Simulation summary

Fe2C in Pnnm was studied in HSEsol, where its calculated E_gap equals 0.00 eV. Within r²SCAN, PdNiCo4Zr4 in Pmmn, #59 (2 + 2 superlattice) is found to have a calculated E_gap of 0.00 eV.